AcAmN2 (#166); r2SCAN; total DOS at the Fermi energy calculated with SOC: 0.83 per eV per atom
AuGe3Te4 (#38); r²SCAN+rVV10 (remark: metallic, and in good metals electrons carry most of the heat); Pugh ratio (K/G): 2.58; speed of longitudinal sound waves: 3.41 km s⁻¹; transverse speed of sound: 1.72 km s⁻¹; mean acoustic wave velocity: 1.93 km s⁻¹; TD: 196 K; minimum lattice contribution to the thermal conductivity: 0.45 W/m·K